hybrid DFT (HSE06) run on monoclinic indium orthovanadate [C2/m] finished: total (electronic + ionic) dielectric constant = 9.7